DFT results

The nitrogen interstitial in baddeleyite-type HfO2 was studied in r2SCAN with HSE06 band edges (remark: a lower state may be missing; a further charge may be stable), where its highest stable charge equals 3 e.
Within r2SCAN, Si substituting for Ru at the coincidence interface of RuAl(110) with Si-terminated 3C-SiC(111) (one solute atom per 1.64 nm², matched at 13:20 surface cells, rotated by 16.1°, SiC strained by 0.8% and -1.3%) (remark: not checked against measurements; an idealized interface, with no sites tried inside the SiC; the host has moments that may be an artifact) is found to have a segregation energy from a substitutional site in bulk RuAl (negative if bound) (most stable site) of -0.76 eV.
Within DD-RSH-CAM, the potassium interstitial in diamond (C) (remark: the carriers may be the host's own; a lower state may be missing; not converged with the cell's size; this method missed its lab check on levels) is found to have an emission width at 300 K (hole capture at charge 0) of 0.31 eV.
Within r2SCAN with spin–orbit coupling, Rh3LaSi2 (P6/mmm, #191) (remark: not checked against measurements; the lattice has imaginary phonons at 295 K in one or more functionals) is found to have a ballistic conductance per area (across the (0001) plane) of 0.673 ×10¹⁵ S/m², a ballistic conductance per area (across the (10-10) plane) of 0.238 ×10¹⁵ S/m², a ballistic conductance per area (across the (11-20) plane) of 0.239 ×10¹⁵ S/m², a ballistic conductance per area (across the (10-11) plane) of 0.570 ×10¹⁵ S/m² and a ballistic conductance per area (mean over all planes) of 0.422 ×10¹⁵ S/m².
Within transition-state theory on r2SCAN+rVV10, the reaction OH* + PhSH → SPh* + H2O (PhSH = benzenethiol) on OH-terminated amorphous Al2O3 (7.2 OH nm⁻²) (1.11 nm² cell, gas at 10 Pa) (remark: this method missed its lab check on sticking probabilities; a lower path may exist; one patch of a glass that a learned potential made; the slab has a lower form) is found to have a Arrhenius activation energy of the reaction from the adsorbed state (250 °C) of 0.78 eV, a log10 of the prefactor of the reaction from the adsorbed state in s⁻¹ (250 °C) of 11.2, a log10 of the rate constant of the reaction from the adsorbed state in s⁻¹ (250 °C) of 3.7, a log10 of the reverse rate constant in s⁻¹ (250 °C) of 11.2 and a log10 of the reaction probability per collision (250 °C) of -4.7.
Within PBE0-D3(BJ)//ωB97X-D3(BJ), the gas-phase dissociation SnH3(OMe) → SnH2(OMe) + H (remark: not checked against measurements) is found to have a bond dissociation energy at 0 K of 3.00 eV.
The reaction N-H* + Ru(EtCp)2 → N-Ru(EtCp)* + EtCpH (Ru(EtCp)2 = bis(ethylcyclopentadienyl)ruthenium) at a full inhibitor layer of hexafluoroacetylacetone (enol) (bound by Hhfac + NH2* → C5HO2F6* + NH3; 1.7 per nm²), less one molecule per cell, on a-Si3N4 surface bearing 4.3 NH2 groups and 4.3 NH groups per nm² (1.16 nm² cell, gas at 10 Pa) was studied in transition-state theory on optB88-vdW//r2SCAN+rVV10 (remark: not checked against measurements; its edge-sharing tetrahedra may be unusually reactive; one patch of a glass that a learned potential made; the slab has a lower form; with estimated vibrations), where its Arrhenius activation energy of the reaction from the adsorbed state (250 °C) equals 2.38 eV, its log10 of the rate constant of the reaction from the adsorbed state in s⁻¹ (250 °C) equals -10.0, its log10 of the reverse rate constant in s⁻¹ (250 °C) equals 5.6, its Arrhenius activation energy of desorption of the gaseous product (250 °C) equals 1.35 eV, its log10 of the rate constant of desorption of the gaseous product in s⁻¹ (250 °C) equals 5.4 and its log10 of the reaction probability per collision (250 °C) equals -15.4.
ZrN (Fm-3m, #225) was studied in PBEsol on rescaled r2SCAN geometries (remark: not checked against measurements), where its bulk ballistic conductance per area at 300 K (along [1-21]) equals 1.15 ×10¹⁵ S/m².
Off-center substitutional N at the Au site in purple plague (Fm3̄m) was studied in RPBE + defect scattering theory (remark: not checked against measurements; spin-orbit coupling would change it), where its residual resistivity in the dilute limit equals 16.2 μΩ cm per at.%.
Within PBEsol + Boltzmann transport with a constant mean free path, blue gold (In2Au) (r2SCAN structure) (remark: the same calculation in r2SCAN missed its lab check) is found to have an ordinary weak-field Hall coefficient at 295 K (negative if electron-like) of 0.333 ×10⁻¹⁰ m³/C.
An In atom (neighbours O at 2.07, 2.11, 2.11, 2.19 and 2.25 Å; nearest metal In at 3.16 Å; 2.31 Å from the defect) at an O vacancy (charge +2; the missing O was bonded to 3 In; nearest metals In at 2.2 Å, In at 2.3 Å, In at 2.3 Å, In at 3.6 Å and In at 3.6 Å) in In-Ga-O in the amorphous phase (In:Ga at. ratio 3:1) was studied in LAK on r2SCAN geometries (remark: such values missed their lab check, which had only other elements; a learned potential made the glass), where its quadrupole coupling C_Q of ¹¹⁵In equals -174 MHz and its field-gradient asymmetry η equals 0.68.
Y-substituted In2O3 (Ia-3, 3.12% of In atoms replaced, dopant density 9.5×10²⁰ cm⁻³) (periodic array of neutral dopants, site beside 6 O, at the undoped r2SCAN lattice, site symmetry 2) was studied in r2SCAN (remark: not checked against measurements; another form is close in energy, and other methods may prefer it), where its linear lattice strain per dopant density equals 1.57 Å³ and its computed change in the band gap from the dopants' lattice strain alone equals -0.026 eV.